Compound; Symmetry; System; Functional; Remark; Result
the reaction CH3CH2CH2C* → CH3CH2CHC* + H* on Si/Ti-terminated C54-TiSi2(131) (axes a < b < c); -; -; r²SCAN+rVV10//rev-vdW-DF2; the same calculation in rev-vdW-DF2 missed its lab check; activation energy from the adsorbed reactant 0.79 eV
GaAs; -; defect pair of a Te atom occupying an As lattice site and a Ga-on-As antisite, lowest-energy configuration for each charge state; r2SCAN meta-GGA; the spin is unsure; "minimum principal component of the elastic dipole tensor, charge state +1, Fermi level at the valence band maximum (positive for expansion) 1.2 eV; median eigenvalue of Pij for q = +1 and EF = Ev (positive = lattice expansion) 11.6 eV; maximum principal elastic dipole, charge +1, EF − E_VBM = 0 (positive for expansion) 12.8 eV"
trivalent silicon defect bonded to three oxygen atoms near the SiO2/Si(001) interface in model 2; -; 2.6 Å into the amorphous SiO2 from interface 1, total charge 0, reaction: Si-Cl + H2O → Si-OH + HCl; r²SCAN+rVV10 + transition-state theory with a kT/h prefactor; "one path at one site in one model; not checked against measurements"; "common logarithm of the forward rate coefficient in s⁻¹, with zero-point correction, at 125 °C -1.5; common logarithm of the forward rate coefficient in s⁻¹, with zero-point correction, at 400 °C 4.6; decadic logarithm of the ZPVE-corrected rate constant of the reverse reaction in s⁻¹ at 125 °C -8.0; decadic logarithm of the ZPVE-corrected rate constant of the reverse reaction in s⁻¹ at 400 °C 0.8"
zinc-blende ZnS; F-43m; Cr on Zn's site; DD-RSH-CAM; this method missed its lab check; "highest stable defect charge state 1 e; lowest thermodynamically stable charge state -1 e"
rhombohedral Pb2ZrTiO6; R3m; Ag atom occupying a Ti lattice site; r2SCAN meta-GGA; this charge state isn't settled; Bader charge of the Ag atom in charge state -1 1.29 e
4H-SiC(000-1) with every top-layer C atom bearing a single H; -; etch step (*Si)3CH + I(g) → (*Si)3C• + HI(g) (I• taking H), 0.98 nm² slab cell; r²SCAN+rVV10; "on the hexagonally stacked one of this polytype's two terraces; the gas has taken charge in one state, which semilocal DFT tends to put too low; without the halogen atom's spin-orbit coupling"; ZPE contribution to the adsorption energy of the unreacted adsorbed state -0.01 eV
Si(100)-(2×1) with H-Si-Si-H surface dimers; -; reaction Si-H* + Mn(EtCp)2 → Si-Mn(EtCp)* + EtCpH (ligand exchange on a hydrogen-ended surface), in-plane supercell area 1.18 nm²; rev-vdW-DF2//r²SCAN+rVV10; "not checked against measurements; the gas's spin state is unsure"; "E_ads of the unreacted molecule (negative = bound) -1.82 eV; energy of reaction between isolated reactants and isolated products 0.02 eV"
reaction Ir(MeCp)(chd)* → Ir(cyclo[CH2CHCHCHCHCH])(MeCp)* + H* on Ir(211); -; chd: 1,3-cyclohexadiene; r²SCAN+rVV10//rev-vdW-DF2; "the same calculation in rev-vdW-DF2 missed its lab check; an adsorbate's ring lies on the surface, and has nearly left its metal; DFT didn't follow the whole path"; activation energy from the adsorbed reactant 1.00 eV
InP; -; defect pair of a Si atom occupying an In lattice site and a Mg atom occupying an In lattice site, charge 0, atom: Si with 4 P at 2.27 to 2.30 Å, part of the defect; r²SCAN ΔSCF; "such values missed their lab check; one k-point can split like atoms by about 0.3 eV; the frozen core may make Si's shifts 10 to 20% too large"; "Si 2p binding energy minus that of silicon substituting for indium in charge state +1 -0.28 eV; Si 2p BE shift due to initial-state effects, relative to the Si-on-In defect at q = +1 -0.29 eV; core-hole screening contribution to the Si 2p binding-energy shift with respect to substitutional Si_In with charge +1 0.01 eV"
SiH3N(CH3)2 on N(CH3)2-covered, Si-terminated Mo3Si(110) (N(CH3)2 coverage 3.7 nm⁻²); -; slab cell with a surface area of 1.35 nm²; optB88-vdW//rev-vdW-DF2; "the same calculation in rev-vdW-DF2 missed its lab check on clean surfaces; the layer rearranges into a higher form than its reference, and a lower one may exist; the search may have missed a lower arrangement of the layer"; "adsorption energy E_ads (negative = bound) -1.37 eV; change in E_ads with respect to the pristine surface (positive = less strongly bound) 0.73 eV"
an adatom of F on the S face on free-standing monolayer WSSe (Janus 2H); -; -; HSE06 hybrid DFT; such sites, shapes and spins missed their lab check; "spin magnetic moment per supercell, charge state +1 0.0 μ_B; d_min(F–S) in charge state +1 1.59 Å; height of fluorine above the surface atomic plane of the 2D layer (charge state +1) 1.41 Å; Bader charge of the F atom in charge state +1 -0.67 e; spin magnetic moment per supercell, charge state 0 1 μ_B; d_min(F–S) in charge state 0 1.85 Å"
the gas-phase abstraction SnCl2 + GeH3 → SnCl + GeH3Cl; -; -; CCSD(T)//ωB97X-D3(BJ); -; enthalpy of reaction at 298 K -10.1 kJ/mol
dissociation of adsorbed Si2H6 into 2 SiH3* on Si-terminated tetragonal MoSi2(112) precovered with 16.9 F atoms nm⁻²; -; slab cell with a surface area of 1.24 nm²; RPBE//rev-vdW-DF2; "the surface itself rearranges; the layer has a lower arrangement that the search missed; the layer rearranges into a higher form than its reference, and a lower one may exist; may include a further rebuilding of the surface; only an estimate, as no saddle converged; the reactant is unbound in this method, so this means little"; activation energy from the adsorbed reactant 4.13 eV
amorphous In-Ga-Zn-O (In:Ga:Zn = 2:1:2); -; "O atom (bonded to 1 In, 1 Ga and 2 Zn; 2.58 Å from the defect) at an O vacancy holding one H (charge -1; as H on metal; the missing O was bonded to 1 In, 1 Ga and 1 Zn; nearest metals Ga at 1.8 Å, Zn at 1.9 Å, Zn at 2.5 Å, In at 2.7 Å and Ga at 3.6 Å)"; r2SCAN meta-GGA; "such values missed their lab check; a learned potential made the glass; it may ionize in a larger cell; metals trap two of the electrons, and in HSE06 such forms are almost never as stable as charge +1"; "electric quadrupole coupling constant C_Q of the O-17 nucleus -3.59 MHz; quadrupolar asymmetry 0.14"
Br diffusion along the coincidence interface of Rh(111) with Al-terminated α-Al2O3(0001); -; surface cell ratio 3:1, misorientation 30°, ε1 = -2.2% and ε2 = -2.2% in Al2O3; GGA-PBEsol; "the same calculation in r2SCAN missed its lab check; an idealized interface; the cell's two interfaces act on each other across the thin layer"; "sum of migration energy along [-101] and any defect formation energy 2.28 eV; sum of migration energy along [1-21] and any defect formation energy 2.28 eV; minimum activation energy over directions, referenced to bulk diffusion -1.04 eV; activation energy in the easiest direction minus the bulk value, plus the segregation energy -2.47 eV"
trimethylsilylated α-cristobalite SiO2(101) (2.4 OSiMe3/nm², 2.4 OH/nm²); -; "C atom (in a molecule with no bond to the surface; bonded to 3 H and C; one of 2 alike) of intact adsorbed ZnEt2, adsorbed at a surface density of 0.61 × 10¹⁴ per cm²"; r²SCAN ΔSCF on r²SCAN+rVV10 geometries; "its lab check passed, but had no case like this; one of several forms of this termination"; EB(C 1s) (adsorbate-free surface E_vac = 0, calibrated to one experimental line) 288.99 eV